Computed values

Ti substituting for Zr (site 2 of 2) in Zr2Ta2WC5 (Cm) (1 in 6) was studied in r2SCAN+SOC (remark: doubtful: it includes the strain energy of another functional's geometry), where its substitution energy equals 0.19 eV.